Calculated properties

Task: estimate the GGA-PBEsol result for the (11-20) surface of rhombohedral CNNbTi [R3m] (t_film = 4.6 Å).
Answer: E_vac − EF 3.88 eV